With r2SCAN+rVV10, we obtain for tetragonal SnO2(100) on a tetragonal BaS3(001) substrate a work of separation of 1.01 J/m², a shortest distance across of 2.59 Å and an interface dipole of 0.947 eV.
With r2SCAN+rVV10, we obtain for tetragonal Ti5Se4(100) on a hexagonal Ru(0001) substrate, coincidence cell 3 a work of separation of 2.07 J/m², a shortest distance across of 2.34 Å and a contact potential of -1.60 eV.
Calculations on trigonal SrMg2Bi2(0001) on a cubic Ge(111) substrate with r2SCAN+rVV10 yield a work of separation of 1.15 J/m², a shortest distance across of 2.67 Å and an interface dipole of -1.50 eV.
With r2SCAN+rVV10, we obtain for Ag(001) on Sn-ended Zr2SnC(0001) (211 MAX structure) a work of separation of 2.15 J/m², a work of adhesion (at most twice the metal's surface energy) of 2.15 J/m², a contact angle of 48.5 degrees and a spacing of 2.32 Å.